Simulation summary

We ran PBE+D3(BJ) on HfPtS4 (P2/m, no. 10) (+2.4% isotropic strain within the (100) plane) and found that its energy relative to the unstrained cell is 9.909 meV/atom and its mean in-plane stress, positive in tension is 3.341 GPa.

When WMoN2 (Pmm2) (-2.4% uniaxial strain along [001]) is calculated with MACE-MPA-0 (machine-learned potential), the energy relative to the unstrained cell is 9.718 meV/atom and the uniaxial stress, positive in tension is -13.52 GPa.

We ran SevenNet-0 (machine-learned potential) on Sc4InN5 (R-3m, no. 166) (-0.8% isotropic strain within the (0001) plane) and found that its energy relative to the unstrained cell is 1.724 meV/atom and its mean in-plane stress, positive in tension is -2.941 GPa.

We ran MACE-MPA-0 (machine-learned potential) on CV2 (P-3m1, no. 164) ((0001) plane strained biaxially by +2.25%, remaining dimensions unchanged) and found that its energy relative to the unstrained cell is 17.63 meV/atom and its mean in-plane stress, positive in tension is 10.90 GPa.